DFT results

At the r2SCAN level, interstitial C in Al3Sc (Pm-3m) (under 1 bar each of CH4 and H2, if no compound forms) (remark: not checked against measurements) shows a log10 of the solubility in C atoms per host atom (100 °C) of -20.4, a log10 of the solubility in C atoms per host atom (400 °C) of -9.1 and a log10 of the solubility in C atoms per host atom (800 °C) of -3.6.

According to r2SCAN with semicore states, an O atom (bonded to 2 In and 2 Ga at 1.83 to 2.62 Å) in indium gallium oxide (amorphous, 2 In per 1 Ga) (melt-quench model no. 1, without defects) (remark: such values missed their lab check; a learned potential made the glass) has a quadrupole coupling C_Q of ¹⁷O of 4.23 MHz.

According to transition-state theory on optB88-vdW//r2SCAN+rVV10, tetrakis(dimethylamido)hafnium adsorbed on a full inhibitor layer of acetylacetone (enol) (bound by Hacac → C5H7O2* + ½ H2; 2.5 per nm²) on bare Ru(0001) surface (1.57 nm² supercell) (remark: not checked against measurements; with estimated vibrations) has a Arrhenius activation energy of molecular desorption (250 °C) of 1.05 eV, a log10 of the rate constant of molecular desorption in s⁻¹ (150 °C) of 6.5, a log10 of the rate constant of molecular desorption in s⁻¹ (250 °C) of 9.0 and a log10 of the rate constant of molecular desorption in s⁻¹ (350 °C) of 10.6.

According to r2SCAN+rVV10, Cl$_{2}$ adsorbed on freestanding graphene (non-dissociative adsorption, θ = 0.77 nm⁻²) has a deformation energy of the surface of 0.00 eV, a deformation energy of the adsorbate of 0.00 eV, an interaction energy of the deformed adsorbate and surface of -0.22 eV, a nonlocal dispersion term of the adsorption energy of -0.11 eV, a zero-point energy change on adsorption of 0.01 eV and a highest harmonic wavenumber of the adsorbate of 494 cm-1.

According to HSE06, a monoclinic (P21/c) ZrO$_{2}$ supercell with 6.25 La atoms per 100 cation sites and 1.56 compensating vacancies per 100 O sites, with the dopants filling consecutive cation planes stacked along [001] of the polar phase (relaxed lattice, Zr$_{30}$La$_{2}$O$_{63}$ simulation cell) (remark: not checked against measurements) has a mean optical permittivity of 4.46.

According to HSE06 ΔSCF on r2SCAN geometries, a Ga atom (neighbours O at 1.83, 1.86 and 1.89 Å; H at 1.56 Å; nearest metal Zn at 2.99 Å; 1.56 Å from the defect) at interstitial H (charge -1; as H on metal; nearest metals Ga at 1.6 Å, Ga at 2.5 Å, In at 2.7 Å, Ga at 2.9 Å and Ga at 3.4 Å) in amorphous phase of In-Ga-Zn-O with 1:4:1 cation stoichiometry (remark: not checked against measurements; a learned potential made the glass; usually not the lowest form at this charge; without the cell's charged background, about 0.2 eV higher per unit of positive charge) has a core-level Ga 2p binding-energy shift (relative to its element's mean in the defect-free film) of -0.41 eV.

According to HSE06 on r2SCAN geometries, an O atom (bonded to 2 In and 1 Ga at 1.86 to 2.11 Å) (the lower in coupling of 2 such) in amorphous phase of In-Ga-Zn-O with 3:2:1 cation stoichiometry (melt-quench model no. 2, without defects) (remark: such values missed their lab check; a learned potential made the glass) has a quadrupole coupling C_Q of ¹⁷O of 5.51 MHz.

According to a collision-limit estimate on ωB97M-V//PBE0-D3(BJ), the gas-phase reaction P(OH)3 → P(OH)2 + OH (remark: not checked against measurements) has a log10 of an upper bound on the high-pressure rate constant in s⁻¹ (200 °C) of -30.3, a log10 of an upper bound on the high-pressure rate constant in s⁻¹ (300 °C) of -21.8 and a log10 of an upper bound on the high-pressure rate constant in s⁻¹ (400 °C) of -15.8.

At the r2SCAN+rVV10 level, cation–anion codoped Pca2₁ Hf$_{0.5}$Zr$_{0.5}$O$_{2}$ (Ga on 3.12% of cation sites, F on 1.56% of anion sites) (σ = 0, Zr$_{16}$Hf$_{15}$GaO$_{63}$F SQS (one configuration), homogeneous P reversal through Pbcm, O anions traversing the metal planes) (remark: this method missed its lab check; real films switch at far lower fields) shows an intrinsic coercive field from the path's steepest slope (forward) of 14.1 MV/cm and an intrinsic coercive field from the path's steepest slope (backward) of 14.1 MV/cm.

According to HISS, H_i defect in amorphous Ga-Zn oxide, cation ratio Ga:Zn = 5:1 (sample #6 (174 atoms), Fermi level at the CBM, relative to ½H$_{2}$) (remark: a learned potential made the glass; not checked against measurements; includes a lasting rearrangement of the glass) has a formation energy at the most stable site (charge -1, as a hydroxyl beside two trapped electrons) of -0.31 eV.

According to PBEsol, tetragonal (P42/nmc) Hf0.75Zr0.25O2 with La on 6.25% of the cation sites and compensating vacancies on 1.56% of the O sites (stress-free, one quasi-random Hf23Zr7La2O63 cell) (remark: the same calculation in r2SCAN+rVV10 missed its lab check; the tetragonal cell is distorted, and is tetragonal only on average; the cell is held, and may deform if free; linear only in small fields) has a mean static permittivity (at fixed strain) of 38.8, a lowest principal static permittivity (at fixed strain) of 26.0, a middle principal static permittivity (at fixed strain) of 36.0 and a highest principal static permittivity (at fixed strain) of 54.4.

At the HSE06 ΔSCF on r2SCAN+rVV10 geometries level, a surface Hf atom (bonded to 6 O, and to O of the adsorbate; 1.3 Å below the adsorbate-free surface's top heavy atom; one of 2 alike) beside reacted acetylacetone (enol) (split into C5H7O2 (on Hf) and H (on O)) on bare monoclinic HfO2(-111) (coverage 0.76 per nm²) (remark: its lab check passed, but had no case like this; other products may be lower; less sure for a transition metal in a compound) shows a core-level Hf 4f7/2 binding-energy shift (relative to the substrate's own line) of 0.11 eV.

According to r2SCAN+rVV10, a 6-atom Pt cluster on Cu(100) (remark: this method missed its lab check; reactions weren't searched for, so a lower one may exist) has an energy of a form that breaks surface bonds, relative to the lowest intact form of -0.58 eV.

According to ωB97M-V/SMD//B3LYP-D4, the aqueous cleavage of the Si-Sb bond of SiH2(OH)-SbH2 (a cluster model of antimony-doped silicon) by HF2⁻ (3 extra explicit H2O, [etchant] = 1 M, associative pathway) (remark: this method missed its lab check; the vibrations don't confirm a saddle) has a Gibbs energy barrier at 25 °C (largest rise from the reactants or any minimum reached first) of 47.9 kJ/mol, a log10 of the Eyring rate per bond in s⁻¹ (25 °C, 1 mol/L of etchant) of 4.4 and a log10 of the second-order Eyring rate constant per bond in L mol⁻¹ s⁻¹ (25 °C, dilute limit) of 4.4.

According to RPBE//rev-vdW-DF2, the step SiH$_{4}$* + Br* → SiH$_{3}$* + HBr* on the Si-terminated (112) facet of the tetragonal phase of MoSi$_{2}$ has an activation barrier from the separately adsorbed reactants of 1.53 eV.

At the DLPNO-CCSD(T)/CBS//B3LYP-D4 plus ωB97M-V/SMD solvation level, the transformation of H$_{2}$O$_{2}$ plus Ge(OH)$_{2}$(SiH$_{3}$)$_{2}$ into Ge(OH)$_{2}$(OOH)(SiH$_{3}$) plus SiH$_{4}$ under aqueous conditions (1 molar in pure water, molecules treated as undissociated, explicit solvent omitted) (remark: checked against only a few measurements) shows a Gibbs energy of reaction at 25 °C of -27.8 kJ/mol.

According to r2SCAN molecular dynamics, one impact of a neutral 15 eV Ar atom on monolayer of MoS2 (incident along the normal, on a line that passes 1.44 Å from S at the top and 1.89 Å from S at the top, slab at 0 K, depths below the host's highest atom, negative above it) (remark: one trajectory, not a mean) has a distance from the projectile to its nearest atom (at 70.3 fs) of 2.41 Å, a distance from the projectile to its nearest atom (at 88.2 fs) of 2.64 Å, a distance from the projectile to its nearest atom (at 101.4 fs) of 2.99 Å, a distance from the projectile to its nearest atom (at 113.9 fs) of 3.50 Å and a distance from the projectile to its nearest atom (at 126.2 fs) of 4.07 Å.

According to r2SCAN, interstitial H in amorphous In-Ga-Zn oxide (In:Ga:Zn = 5:1:6) (charge +1, as a hydroxyl whose O is bonded to Zn at 2.01 Å, In at 2.17 Å, Zn at 2.32 Å, with the next O 1.61 Å from H) (remark: a learned potential made the glass; this method's wavenumbers just missed their lab check) has a harmonic O-H stretch wavenumber of 3160 cm-1, a O-H bond length of 0.990 Å and a Bader charge of H of 0.61 e.

According to PBEsol on HSE06 geometries, the point defect $\mathrm{Cr_{Ga}}$ in β-Ga$_{2}$O$_{3}$ (charge +1, spin 1, on the Ga site with 6 O at a mean 2.00 Å, about Cs symmetry, nucleus: Ga with 4 O at 1.82 to 1.89 Å, 3.32 Å from the atom with the most spin, mean of 2 alike) (remark: the isotropic part lacks core polarization) has an isotropic ⁶⁹Ga hyperfine coupling a of 24.1 MHz and an axial ⁶⁹Ga hyperfine coupling b (A∥ = a + 2b) of 1.45 MHz.

At the DD-r2SCAN level, the $\mathrm{V_{Al}}$–$\mathrm{Be_{Al}}$ center in wurtzite AlN (P6$_{3}$mc, hexagonal) (total magnetic moment 1 μB for q = +1 and 0 μB for q = 0, metastable configuration at q = 0) (remark: the same atoms are lower as another defect; such values missed their lab check) shows an emission width at 0 K (electron capture at charge +1) of 0.60 eV and an emission width at 0 K (hole capture at charge 0) of 0.50 eV.

At the r2SCAN level, Ca$_{2}$Pd$_{3}$Ge (R$\bar{3}$m, rhombohedral) (geometry optimized at the r²SCAN level) shows a ballistic conductance per area (across the (0001) plane) of 0.455 ×10¹⁵ S/m², a ballistic conductance per area (across the (10-10) plane) of 0.302 ×10¹⁵ S/m², a ballistic conductance per area (across the (11-20) plane) of 0.305 ×10¹⁵ S/m² and a ballistic conductance per area (across the (10-11) plane) of 0.321 ×10¹⁵ S/m².

At the r2SCAN+rVV10 level, the tetragonal (P42/nmc) phase of Hf$_{0.5}$Zr$_{0.5}$O$_{2}$ doped with Fe on 18.8% of cation sites, with 4.69% of the O sites vacant for charge compensation (stress-free, Hf$_{13}$Zr$_{13}$Fe$_{6}$O$_{61}$ SQS supercell, one configuration) (remark: the tetragonal cell is distorted, and is tetragonal only on average) shows an effective coordination number of Fe of 4.7, a mean bond length of Fe of 1.965 Å, an effective coordination number of Hf of 6.7, a mean bond length of Hf of 2.134 Å, an effective coordination number of Zr of 6.5 and a mean bond length of Zr of 2.138 Å.

According to r2SCAN, the $\mathrm{C_{i}}$–$\mathrm{Al_{Si}}$ center in 4H-SiC (4H polytype, charge 0, Cs symmetry, local vibrational mode: the 2nd highest of 2, in a phonon gap) (remark: its lab check passed, but had no case like this) has a harmonic wavenumber of 721 cm-1 and a harmonic wavenumber (¹³C in place of ¹²C at the defect's C) of 715 cm-1.

According to DD-PBE0 on HSE06 geometries, the point defect $\mathrm{Co_{Ga}}$ in hexagonal GaN (charge 0, spin 2, about Cs symmetry, nucleus: Ga with 4 N at 1.94 to 1.96 Å, 3.16 Å from the atom with the most spin) has a quadrupole coupling eQVzz/h of ⁶⁹Ga of 5.82 MHz and a net spin on the atom (in its Voronoi cell) of 0.010 electrons.